DFT results

Formula, Symmetry, Case, Functional, Result
ZnMn4S5, "I-4, No. 82", -, r2SCAN+rVV10, calculated minimum direct band gap 2.06 eV
Ca2ZnN2, "I4/mmm, No. 139", -, r2SCAN+rVV10, magnetization M 0.0 μB/atom
PbSnS2, "P21/m, No. 11", -, r2SCAN, shear modulus 16 GPa; tensile modulus 40 GPa
AlSCl, "Pca21, No. 29", start: r²SCAN, GW (G0W0@r2SCAN), calculated E_gap 7.0 eV
LaIr3Si2, "Imma, No. 74", -, r2SCAN, magnetization M 0.0 μB/atom
Hg2CdI6, "I-42m, No. 121", -, r2SCAN, V/N 57 A^3/atom
BaSmIr, "Pbcm, No. 57", -, r2SCAN, heat of formation -0.5 eV atom⁻¹
Cs2K2IrO4, C2/m, -, r2SCAN, magnetization M 0.0 μB/atom